Formula & System & Functional & Remark & Result \\
\hline
amorphous InGaO_x (In/Ga = 3/1) & In atom (with a share of the trapped electrons; neighbours O at 2.11, 2.11, 2.26 and 2.42 Å; nearest metal Ga at 2.74 Å; 1.66 Å from the defect) at an O vacancy with one H 3.6 Å away (charge -1; as H on metal; the missing O was bonded to 3 In and 1 Ga; the metals nearest to the vacant site are Ga at 1.3 Å, In at 1.7 Å, In at 2.6 Å, In at 2.6 Å and In at 3.7 Å) & HSE06 on r²SCAN geometries & such values missed their lab check, which had only other elements; a learned potential made the glass; metals trap two of the electrons, and in HSE06 such forms are almost never as stable as charge +1 & indium-115 quadrupolar coupling C_Q -303 MHz; EFG asymmetry parameter η 0.61 \\
amorphous In-Zn oxide (In:Zn = 2:1) & In atom (bonded to 6 O at 2.09 to 2.43 Å), defect-free, quenched sample 3 & HSE06 on r²SCAN geometries & such values missed their lab check, which had only other elements; a learned potential made the glass & indium-115 quadrupolar coupling C_Q 315 MHz \\
amorphous InZnO_x (In/Zn = 1/3) & In atom (bonded to 4 O; 3.51 Å from the defect) at two interstitial H from a split H2 (charge 0; as one H on metal and a hydroxyl; the metals nearest to either H are Zn at 1.6 Å, Zn at 2.3 Å, Zn at 2.4 Å, Zn at 2.4 Å and Zn at 2.6 Å) & LAK on r²SCAN geometries & such values missed their lab check, which had only other elements; a learned potential made the glass; the sign means little, as η is near 1 & indium-115 quadrupolar coupling C_Q 189 MHz \\
amorphous In-Ga-Zn oxide (In:Ga:Zn = 3:1:1) & In atom (bonded to 5 O at 2.03 to 2.35 Å) (the lower in coupling of 2 such), defect-free, quenched sample 7 & HSE06 on r²SCAN geometries & such values missed their lab check, which had only other elements; a learned potential made the glass & indium-115 quadrupolar coupling C_Q -262 MHz \\
amorphous InZnO_x (In/Zn = 5/1) & In atom (bonded to 6 O at 2.16 to 2.27 Å), quenched, defect-free, sample ID 3 & HSE06 on r²SCAN geometries & such values missed their lab check, which had only other elements; a learned potential made the glass & indium-115 quadrupolar coupling C_Q 123 MHz \\
amorphous mixed oxide of indium, gallium and zinc in the atomic proportions 10:1:1 & In atom (bonded to 6 O; 3.57 Å from the defect) at an O vacancy with one H 3.3 Å away (charge -1; as H on metal; the missing O was bonded to 2 Ga and 1 Zn; the metals nearest to the vacant site are Ga at 1.6 Å, In at 2.0 Å, Ga at 2.2 Å, Zn at 3.3 Å and In at 3.7 Å) & LAK on r²SCAN geometries & such values missed their lab check, which had only other elements; a learned potential made the glass; it may ionize in a larger cell; metals trap two of the electrons, and in HSE06 such forms are almost never as stable as charge +1; includes a lasting rearrangement of the glass & indium-115 quadrupolar coupling C_Q 142 MHz \\
amorphous mixed oxide of indium, gallium and zinc in the atomic proportions 3:2:1 & In atom (bonded to 5 O; 3.33 Å from the defect) at interstitial H (charge -1; as H on metal; nearest metals Ga at 1.7 Å, Ga at 1.9 Å, Ga at 2.8 Å, Ga at 2.9 Å and In at 3.3 Å) & LAK on r²SCAN geometries & such values missed their lab check, which had only other elements; a learned potential made the glass; usually not the lowest form at this charge & indium-115 quadrupolar coupling C_Q 224 MHz \\
amorphous InGaO_x (In/Ga = 2/1) & In atom (bonded to 5 O and 1 H; to 6 O without the defect; 2.03 Å from the defect) at an O vacancy holding one H (charge -1; as H on metal; the missing O was bonded to 2 In and 2 Ga; nearest metals In at 1.9 Å, Ga at 2.1 Å, In at 2.2 Å, Ga at 2.3 Å and Ga at 3.4 Å) & r2SCAN & such values missed their lab check, which had only other elements; a learned potential made the glass; it may ionize in a larger cell; metals trap two of the electrons, and in HSE06 such forms are almost never as stable as charge +1; includes a lasting rearrangement of the glass & indium-115 quadrupolar coupling C_Q -287 MHz; EFG asymmetry parameter η 0.46 \\